| Crystal | Symmetry | System | Method | Remark | Result |
|---|---|---|---|---|---|
| polar orthorhombic (Pca21) ZrO2 with Al on 6.25% of the cation sites and compensating vacancies on 1.56% of the O sites | - | (111) film at 0% biaxial strain, one quasi-random Zr30Al2O63 cell | r2SCAN meta-GGA | not checked against measurements | mean static k value at fixed strain 29.5; static dielectric constant normal to the film at fixed strain 30.6; mean high-frequency relative permittivity 4.91; clamped static relative permittivity along a (long axis) 21.2; static dielectric tensor component ε_22 at constant strain 29.4; ε_33^S (static, polar axis c) 37.9 |
| RhF5 | P21/c | - | optB88-vdW//rev-vdW-DF2 | not checked against measurements; open d shells are described poorly without a U | ΔG_f(200 °C) from Rh(s) and F₂(g, 1 bar), harmonic approximation -1.151 eV atom⁻¹; ΔG_f(300 °C) from Rh(s) and F₂(g, 1 bar), harmonic approximation -1.087 eV atom⁻¹; ΔG_f(400 °C) from Rh(s) and F₂(g, 1 bar), harmonic approximation -1.024 eV atom⁻¹ |
| Si(100)-(2×1), with one OH and one H on each dimer, and every OH on the same side of the row | - | C atom (in C4F5; bonded to 2 F and C; 1.9 Å above the adsorbate-free surface's top heavy atom) of reacted hexafluorobutadiene (split into C4F5 (on Si) and F (on Si)), coverage 0.85 per nm² | r²SCAN on r²SCAN+rVV10 geometries | other products may be lower; less sure, as electrons probably drifted into a level that the hole pulls down | net Bader charge of the core-ionized carbon atom, core-hole charge included 0.24 e; increase in the adsorbate's Bader electron population with the core hole (an overestimate of the charge transfer) 0.19 |
| HfO₂ (hafnium dioxide) | Pca2₁, #29 | point defect Al_Hf, charge +1, spin 1, about C1 symmetry, nucleus: O with 3 Hf at 2.04 to 2.12 Å, 2.65 Å from the atom with the most spin | HSE06 hybrid DFT | a lower, rearranged state exists; the electron may be partly the host's own | PAW-sphere p spin population of the atom 0.028 electrons |